Computed values

With r²SCAN, we obtain for an O atom (bonded to 1 Ga and 3 Zn; to 1 Ga and 2 Zn without the defect; 3.77 Å from the defect) at interstitial H (charge +1; as a hydroxyl; nearest metals Ga at 2.4 Å, Zn at 2.5 Å, In at 2.9 Å, Zn at 2.9 Å and Zn at 3.0 Å) in low-density a-InGaZnO₄ (ρ = 5.24 g/cm³) (remark: not checked against measurements; a learned potential made the glass; includes a lasting rearrangement of the glass; without the cell's charged background, about 0.2 eV higher per unit of positive charge; with the core hole its sign may differ) an O 1s XPS binding energy shift (initial-state approximation) referenced to the mean of all O sites in the defect-free film of 0.07 eV and a change in the atom's initial-state O 1s binding energy on introducing the defect of 0.20 eV.